First-principles data

CuPtNi$_2$Al$_2$ in Amm2, no. 38, uniaxial [001] strain of +1.6%, laterally clamped by PBEsol → density of states within about 0.2 eV of the Fermi level 0.442 states/eV per atom, energy relative to the unstrained cell 2.447 meV/atom, uniaxial stress, positive in tension 3.805 GPa
NiGeO3 in Cmcm by PBEsol → volume 9.5 Å³ per atom
Pd2Au3AgIn3 in P-62m, at 5 GPa by PBEsol (remark: doubtful) → density of states within about 0.2 eV of the Fermi level 0.308 states/eV per atom
crystalline borazine (BNH$_2$), P = 1.5 GPa by HSE06+D3(BJ) → theoretical band gap 6.08 eV
Fe$_2$Co$_3$ in R$\bar{3}$m, no. 166 by PET-OMat-S (machine-learned potential) → energy of formation -0.02 eV per atom
C$_2$H$_6$Mg in P2$_1$/c, no. 14 by LDA → mean electron mass 0.45 electron masses
m-hafnium oxide, -1.5% equibiaxial strain in (001) by LDA → mean electron mass 1.20 electron masses
indium(III) chloride in Immm, no. 71, P = 2 GPa by MACE-MPA-0+D3(BJ) (machine-learned potential) → volume 24.1 Å³ per atom
PtN$_2$O$_2$ in R$\bar{3}$m, no. 166, under uniaxial strain of +1.2% in the [1$\bar{1}$00] direction by rev-vdW-DF2 → onset of strong absorption (10 per μm) 2.135 eV, reflectance at 589 nm 29.80 %, refractive index at 589 nm 3.365, extinction coefficient at 589 nm 0.348, refractive index at 193 nm 1.468, extinction coefficient at 193 nm 0.871
PbGe$_2$Si$_5$ in Pmm2, no. 25, under uniaxial strain of +2.4% in the [001] direction by r2SCAN → energy relative to the unstrained cell 4.096 meV/atom, uniaxial stress, positive in tension 2.453 GPa
CeV$_2$ in P6/mmm, no. 191, in the LuV$_2$ lattice by LDA → net moment 0.00 μB per atom
WCo7 in Fm-3m, +2% biaxial strain in the (001) plane by PBEsol+DMFT → largest lasting moment of a d shell in the paramagnet 0.909 μB, largest instantaneous moment of a d shell 1.677 μB, mass enhancement of the quasiparticles 1.880
TlAgCdS$_2$ in P2/c, no. 13, in the KAgCdS$_2$ lattice by PBEsol → hole mass (harmonic mean over directions) 0.864 m_e
Ni4SiGe in Pmn21 by PBEsol → density of states within about 0.4 eV of the Fermi level 0.434 states/eV per atom
La$_3$FeGaS$_7$ in P6$_3$, no. 173, without spin polarization by PBEsol → theoretical band gap 0.52 eV
HfNi$_3$ in Pmmn, no. 59, in the NbNi$_3$ lattice by PBEsol → bulk modulus 249 GPa
Ba2CoNaN in P4/mmm by PET-OMat-S (machine-learned potential) → elastic constant C44 17.38 GPa, Poisson's ratio (Hill average) 0.336, longitudinal speed of sound in a polycrystal 3.680 km/s, transverse speed of sound in a polycrystal 1.828 km/s, elastic Debye temperature 206.5 K
MgDy$_2$S$_3$ in P$\bar{3}$m1, no. 164 by PET-OMat-S (machine-learned potential) → energy of formation -1.78 eV per atom
Ta$_2$MoWSi$_2$C$_6$ in Cm, no. 8, +2.4% (001) biaxial strain, out-of-plane dimension fixed by HSE06 → density of states within about 0.4 eV of the Fermi level 0.274 states/eV per atom, energy relative to the unstrained cell 23.39 meV/atom, mean in-plane stress, positive in tension 12.03 GPa
InGa$_6$As$_5$Sb$_2$ in Imm2, no. 44 by HSE06 → theoretical smallest direct gap 0.483 eV
AlB2-type manganese diboride in P6/mmm, no. 191 by r2SCAN → lattice constant a 3.005 Å, lattice constant c 3.020 Å, density 5.381 g/cm³, mean distance to the nearest neighbour 1.923 Å, shortest distance from Mn to its first shell of neighbours 2.300 Å, longest distance from Mn to its first shell of neighbours 2.300 Å [expt.: a = 3.007, c = 3.037 Å (AlB2 type), density 5.3 g/cm³ (hexagonal, 298 K)]
La$_6$IrO$_{12}$ in R$\bar{3}$, no. 148 by SevenNet-l3i5+D3(BJ) (machine-learned potential) → lowest optical phonon at the zone centre (negative if imaginary) 78.68 cm⁻¹
Zr2Fe8SiGe3 in Amm2, spins alternating (100) planes by r2SCAN → lattice constant a 3.983 Å, lattice constant b 9.809 Å, lattice constant c 9.852 Å, density 7.551 g/cm³, mean distance to the nearest neighbour 2.460 Å
L21 TiPd$_2$Al by TM → density of states within about 0.2 eV of the Fermi level 0.828 states/eV per atom, mean Fermi velocity 3.050 10⁵ m/s